Computed values

trigonal Pb₂CdSe₂Te (P-3m1, no. 164) by PET-MAD-S 1.6 (machine-learned potential) -> volume per atom 28.9 Å^3/atom